Calculated properties

GGA-PBEsol run on supported Au_5 cluster on bare α-Al2O3(0001), best structure from the search, no reaction with the substrate (remark: the same calculation in r2SCAN+rVV10 missed its lab check; the flat form isn't level) finished: E_b = [n E_adatom/slab − E_cluster/slab − (n − 1) E_slab]/n = 1.46 eV, reaction energy for cluster(N) → cluster(N−1) + isolated adatom, all adsorbed = 1.44 eV, formation energy per metal atom (reference: bulk metal) = 1.27 eV, E_b/n relative to isolated gas-phase atoms (positive = bound) = 2.47 eV, E_frag (3 + 2 atoms, fragments adsorbed) = 1.03 eV
r²SCAN+rVV10 run on Pt_2 cluster on TiN(111) with NH at 100% of the next-layer N sites, best structure from the search, no reaction with the substrate (remark: this method missed its lab check; rests on an intact structure that is metastable against reacting with the surface; an idealized termination) finished: E_b = [n E_adatom/slab − E_cluster/slab − (n − 1) E_slab]/n = 0.81 eV, reaction energy for cluster(N) → cluster(N−1) + isolated adatom, all adsorbed = 1.62 eV, formation energy per metal atom (reference: bulk metal) = 3.10 eV, E_b/n relative to isolated gas-phase atoms (positive = bound) = 3.01 eV
GGA-PBEsol run on Co_6/α-cristobalite SiO2(101), F coverage 4.9 per nm², best structure from the search, no reaction with the substrate (remark: the same calculation in r2SCAN+rVV10 missed its lab check; a cluster changed between flat and heaped in this method) finished: E_b = [n E_adatom/slab − E_cluster/slab − (n − 1) E_slab]/n = 3.22 eV, formation energy per metal atom (reference: bulk metal) = 2.44 eV, E_b/n relative to isolated gas-phase atoms (positive = bound) = 3.38 eV
GGA-PBEsol run on cluster of 2 Ag atoms on a MoS2 monolayer, best structure from the search, no reaction with the substrate (remark: the same calculation in r2SCAN+rVV10 missed its lab check) finished: E_b = [n E_adatom/slab − E_cluster/slab − (n − 1) E_slab]/n = 0.53 eV, reaction energy for cluster(N) → cluster(N−1) + isolated adatom, all adsorbed = 1.07 eV, formation energy per metal atom (reference: bulk metal) = 1.73 eV, E_b/n relative to isolated gas-phase atoms (positive = bound) = 1.36 eV
RPBE run on Ag_2/θ-TaN(0001)-Ta (clean surface, Ta-terminated), best structure from the search, no reaction with the substrate (remark: the same calculation in r2SCAN+rVV10 missed its lab check) finished: E_b = [n E_adatom/slab − E_cluster/slab − (n − 1) E_slab]/n = -0.03 eV, reaction energy for cluster(N) → cluster(N−1) + isolated adatom, all adsorbed = -0.06 eV, formation energy per metal atom (reference: bulk metal) = -0.54 eV, E_b/n relative to isolated gas-phase atoms (positive = bound) = 2.56 eV
HSE06+D3(BJ)//r²SCAN+rVV10 run on Cu_6 on clean Si(100)-p(2×2) with buckled dimers, best structure from the search, no reaction with the substrate (remark: the same calculation in r2SCAN+rVV10 missed its lab check; the program warned about an electronic state) finished: E_b = [n E_adatom/slab − E_cluster/slab − (n − 1) E_slab]/n = 0.32 eV, E_b/n relative to isolated gas-phase atoms (positive = bound) = 3.18 eV, E_frag (4 + 2 atoms, fragments adsorbed) = 0.12 eV
GGA-PBEsol run on Ru3 cluster on Cu(111), best structure from the search, no reaction with the substrate (remark: the same calculation in r2SCAN+rVV10 missed its lab check) finished: E_b = [n E_adatom/slab − E_cluster/slab − (n − 1) E_slab]/n = 1.45 eV, reaction energy for cluster(N) → cluster(N−1) + isolated adatom, all adsorbed = 2.25 eV, formation energy per metal atom (reference: bulk metal) = 2.45 eV, E_b/n relative to isolated gas-phase atoms (positive = bound) = 5.31 eV
r²SCAN+rVV10 run on Zn3 cluster on Ru(0001), best structure from the search, no reaction with the substrate (remark: this method missed its lab check; the program warned about an electronic state) finished: E_b = [n E_adatom/slab − E_cluster/slab − (n − 1) E_slab]/n = 0.06 eV, reaction energy for cluster(N) → cluster(N−1) + isolated adatom, all adsorbed = 0.17 eV, formation energy per metal atom (reference: bulk metal) = -0.45 eV, E_b/n relative to isolated gas-phase atoms (positive = bound) = 2.13 eV
GGA-PBEsol run on Au4 cluster on Al(111), best structure from the search, no reaction with the substrate (remark: the same calculation in r2SCAN+rVV10 missed its lab check; a larger cell may hold a lower, longer shape) finished: E_b = [n E_adatom/slab − E_cluster/slab − (n − 1) E_slab]/n = 0.15 eV, reaction energy for cluster(N) → cluster(N−1) + isolated adatom, all adsorbed = 0.17 eV, formation energy per metal atom (reference: bulk metal) = -0.19 eV, E_b/n relative to isolated gas-phase atoms (positive = bound) = 3.92 eV, E_frag (2 + 2 atoms, fragments adsorbed) = 0.20 eV
r²SCAN+rVV10 run on cluster of 4 Ir atoms on a MoTe2 monolayer, best structure from the search, no reaction with the substrate (remark: this method missed its lab check; rests on an intact structure that is metastable against reacting with the surface) finished: E_b = [n E_adatom/slab − E_cluster/slab − (n − 1) E_slab]/n = 1.17 eV, reaction energy for cluster(N) → cluster(N−1) + isolated adatom, all adsorbed = 2.14 eV, formation energy per metal atom (reference: bulk metal) = 2.97 eV, E_b/n relative to isolated gas-phase atoms (positive = bound) = 4.61 eV, E_frag (2 + 2 atoms, fragments adsorbed) = 3.91 eV
RPBE run on Ru_6 cluster on the clean RuO2(110) surface, best structure from the search, no reaction with the substrate (remark: the same calculation in r2SCAN+rVV10 missed its lab check; the slab's magnetism may be an artefact) finished: E_b = [n E_adatom/slab − E_cluster/slab − (n − 1) E_slab]/n = 1.58 eV, reaction energy for cluster(N) → cluster(N−1) + isolated adatom, all adsorbed = 2.51 eV, formation energy per metal atom (reference: bulk metal) = 1.38 eV, E_b/n relative to isolated gas-phase atoms (positive = bound) = 4.60 eV
HSE06+D3(BJ)//r²SCAN+rVV10 run on 2-atom ruthenium cluster on the bare (0001) face of β-Si3N4, best structure from the search, no reaction with the substrate (remark: the same calculation in r2SCAN+rVV10 missed its lab check; the program warned about an electronic state; the surface is metastable, as it has a lower form) finished: E_b = [n E_adatom/slab − E_cluster/slab − (n − 1) E_slab]/n = -0.14 eV, reaction energy for cluster(N) → cluster(N−1) + isolated adatom, all adsorbed = -0.27 eV, E_b/n relative to isolated gas-phase atoms (positive = bound) = 4.96 eV
r²SCAN+rVV10 run on Ir_5 cluster on the clean TiC(100) surface, best structure from the search, no reaction with the substrate (remark: this method missed its lab check; a larger cell may hold a lower, longer shape; rests on an intact structure that is metastable against reacting with the surface) finished: E_b = [n E_adatom/slab − E_cluster/slab − (n − 1) E_slab]/n = 1.03 eV, reaction energy for cluster(N) → cluster(N−1) + isolated adatom, all adsorbed = 1.37 eV, formation energy per metal atom (reference: bulk metal) = 1.48 eV, E_b/n relative to isolated gas-phase atoms (positive = bound) = 6.10 eV, E_frag (3 + 2 atoms, fragments adsorbed) = 1.43 eV
RPBE run on Ti_6 cluster on the clean TaC(100) surface, best structure from the search, no reaction with the substrate (remark: the same calculation in r2SCAN+rVV10 missed its lab check; its magnetic state differs between methods) finished: E_b = [n E_adatom/slab − E_cluster/slab − (n − 1) E_slab]/n = 0.98 eV, reaction energy for cluster(N) → cluster(N−1) + isolated adatom, all adsorbed = 1.38 eV, formation energy per metal atom (reference: bulk metal) = 0.48 eV, E_b/n relative to isolated gas-phase atoms (positive = bound) = 4.33 eV, E_frag (4 + 2 atoms, fragments adsorbed) = 1.20 eV, E_frag (3 + 3 atoms, fragments adsorbed) = 2.10 eV
GGA-PBEsol run on a 2-atom Cu cluster on bare InP(110), lowest form found, unreacted with the surface (remark: the same calculation in r2SCAN+rVV10 missed its lab check; an atom lies within the surface; includes the cost of raising sunken adatoms to the surface; rests on an intact structure that is metastable against reacting with the surface) finished: E_b = [n E_adatom/slab − E_cluster/slab − (n − 1) E_slab]/n = 0.38 eV, reaction energy for cluster(N) → cluster(N−1) + isolated adatom, all adsorbed = 0.77 eV
r²SCAN+rVV10 run on a 2-atom Mo cluster on Co(0001), lowest form found, unreacted with the surface (remark: this method missed its lab check) finished: E_b = [n E_adatom/slab − E_cluster/slab − (n − 1) E_slab]/n = 0.67 eV, reaction energy for cluster(N) → cluster(N−1) + isolated adatom, all adsorbed = 1.35 eV, formation energy per metal atom (reference: bulk metal) = 1.93 eV, E_b/n relative to isolated gas-phase atoms (positive = bound) = 4.06 eV